Calculations on rhombohedral molybdenum(III) oxide (space group No. 167) (element: Mo) with PBEsol+U+V yield a mean linear-response U of 4.56 eV, an average intersite interaction V with the ligands from linear-response theory of 0.95 eV and a d character of the VBM (PBEsol+U+V) of 63 %.